{"compound": "cubic Au₃Er₃Sb₄", "space_group": "I4̄3d, No. 220", "method": "r2SCAN meta-GGA", "bulk elastic modulus [GPa]": 90}
{"compound": "tetragonal SnGa₄Zn₃La₂", "space_group": "P4̄m2, No. 115", "method": "r2SCAN meta-GGA", "bulk elastic modulus [GPa]": 73}
{"compound": "tetragonal In₃Pd₄Ca", "space_group": "P4/mmm, No. 123", "method": "r2SCAN meta-GGA", "bulk elastic modulus [GPa]": 106}
{"compound": "hexagonal In₅CuY₃", "space_group": "P6̄2m, No. 189", "method": "r2SCAN meta-GGA", "bulk elastic modulus [GPa]": 70}
{"compound": "NbPd5", "space_group": "Cmmm", "method": "r2SCAN meta-GGA", "bulk elastic modulus [GPa]": 196}
{"compound": "Hf2Ni3Pt3", "space_group": "Pmmm", "method": "r2SCAN meta-GGA", "bulk elastic modulus [GPa]": 224}
{"compound": "tetragonal rubidium tetraperoxoniobate", "space_group": "I4̄2m, No. 121", "method": "r2SCAN meta-GGA", "bulk elastic modulus [GPa]": 34}
{"compound": "cubic AgPt₄Ca", "space_group": "F4̄3m, No. 216", "method": "r2SCAN meta-GGA", "bulk elastic modulus [GPa]": 165}
{"compound": "tetragonal Al₂Pt₂FeMnTi₂", "space_group": "P4̄m2, No. 115", "method": "r2SCAN meta-GGA", "bulk elastic modulus [GPa]": 197}
{"compound": "orthorhombic Al₅RhNiSr", "space_group": "Imm2, No. 44", "method": "r2SCAN meta-GGA", "bulk elastic modulus [GPa]": 80}
{"compound": "KMnBr3", "space_group": "Pnma", "method": "r2SCAN+U+rVV10", "bulk elastic modulus [GPa]": 25}
{"compound": "hexagonal Rh₆BaSi₄", "space_group": "P6̄m2, No. 187", "method": "r2SCAN meta-GGA", "bulk elastic modulus [GPa]": 187}
{"compound": "tetragonal AuNiCa₂N", "space_group": "P4/mmm, No. 123", "method": "r2SCAN meta-GGA", "bulk elastic modulus [GPa]": 84}
{"compound": "orthorhombic GaIrNb₂", "space_group": "Pmmm, No. 47", "method": "r2SCAN meta-GGA", "bulk elastic modulus [GPa]": 213}
{"compound": "monoclinic tantalum pentafluoride", "space_group": "C2/m, No. 12", "method": "r2SCAN+rVV10", "bulk elastic modulus [GPa]": 20}
{"compound": "orthorhombic In₂IrBa", "space_group": "Cmcm, No. 63", "method": "r2SCAN meta-GGA", "bulk elastic modulus [GPa]": 52}
{"compound": "tetragonal RuCoLa₂Ge₂", "space_group": "P4̄m2, No. 115", "method": "r2SCAN meta-GGA", "bulk elastic modulus [GPa]": 66}
{"compound": "monoclinic ZnAg₃Ca₂", "space_group": "Cm, No. 8", "method": "r2SCAN meta-GGA", "bulk elastic modulus [GPa]": 55}
{"compound": "tetragonal CuTlSe", "space_group": "P4/nmm, No. 129", "method": "r2SCAN+rVV10", "bulk elastic modulus [GPa]": 35}
{"compound": "CaLa2Se4", "space_group": "Fd-3m", "method": "r2SCAN+rVV10", "bulk elastic modulus [GPa]": 47}
{"compound": "hexagonal CdPdGd", "space_group": "P6̄2m, No. 189", "method": "r2SCAN meta-GGA", "bulk elastic modulus [GPa]": 87}
{"compound": "orthorhombic NiCo₃", "space_group": "Pmm2, No. 25", "method": "r2SCAN meta-GGA", "bulk elastic modulus [GPa]": 227}
{"compound": "La2Co3IrP4", "space_group": "P-4m2", "method": "r2SCAN meta-GGA", "bulk elastic modulus [GPa]": 152}
{"compound": "BaAu6Si", "space_group": "R-3m", "method": "r2SCAN meta-GGA", "bulk elastic modulus [GPa]": 92}
{"compound": "hexagonal Ga₃In₂NiY₃", "space_group": "P6̄2m, No. 189", "method": "r2SCAN meta-GGA", "bulk elastic modulus [GPa]": 75}
{"compound": "monoclinic InSb₃Te₆", "space_group": "P2₁/m, No. 11", "method": "r2SCAN+rVV10", "bulk elastic modulus [GPa]": 25}
{"compound": "monoclinic Ba₂MnH₆P₄O₁₆", "space_group": "P2₁/c, No. 14", "method": "r2SCAN+U", "bulk elastic modulus [GPa]": 61}
{"compound": "orthorhombic HfPdKF₇", "space_group": "Pnna, No. 52", "method": "r2SCAN meta-GGA", "bulk elastic modulus [GPa]": 44}
{"compound": "tetragonal Ru₃MnV₄", "space_group": "P4/mmm, No. 123", "method": "r2SCAN meta-GGA", "bulk elastic modulus [GPa]": 185}
{"compound": "Sc2AsS", "space_group": "R-3m", "method": "r2SCAN meta-GGA", "bulk elastic modulus [GPa]": 96}
{"compound": "tetragonal Al₈Pd₄Ba", "space_group": "I4/mmm, No. 139", "method": "r2SCAN meta-GGA", "bulk elastic modulus [GPa]": 112}
{"compound": "triclinic HfTe₄Cl₆", "space_group": "P1̄, No. 2", "method": "r2SCAN+rVV10", "bulk elastic modulus [GPa]": 18}